Calculated properties

the reaction CH2CCH* → CH2C* + CH* on Al/Ru-terminated RuAl(110) | rev-vdW-DF2 | d(C–C) at the saddle point for the bond being cleaved 1.88 Å | ν_imag of the transition state (magnitude, slab frozen) 188 cm⁻¹ | Bader charge on the adsorbate in the transition state (net) -1.35 e | zero-point energy contribution to the forward activation barrier -0.07 eV
CHCHCCHCHCHCCO* fragmentation step giving CHCHCCHCHCHC* + CO* on an Rh(100) slab | rev-vdW-DF2 | d(C–C) at the saddle point for the bond being cleaved 1.79 Å | ν_imag of the transition state (magnitude, slab frozen) 355 cm⁻¹ | Bader charge on the adsorbate in the transition state (net) -0.94 e | zero-point energy contribution to the forward activation barrier -0.06 eV